Computed values

1. stishovite (SiO2): DFT (r2SCAN) (remark: doubtful: it includes the strain energy of another functional's geometry) energy per atom referenced to the C2 structure 87.83 meV atom⁻¹